{"compound": "the gas-phase ion-pair formation e⁻ + BH2Me → BH2⁺ + CH3⁻ + e⁻", "method": "PBE0-D3(BJ)//ωB97X-D3(BJ)", "remark": "not checked against measurements", "thermochemical threshold at 0 K [eV]": 12.92}
{"compound": "O2 on Se's site in free-standing monolayer 1T-ZrSe2", "method": "r²SCAN+rVV10", "remark": "the same atoms are lower as another defect; such values missed their lab check", "E(2+/0) - E_VBM [eV]": -0.69, "E_CBM - E(2+/0) [eV]": 1.53, "(+2/0) charge transition level relative to the vacuum level [eV]": -6.68, "E(0/2-) - E_VBM [eV]": 0.46, "E_CBM - E(0/2-) [eV]": 0.38, "(0/-2) charge transition level relative to the vacuum level [eV]": -5.53}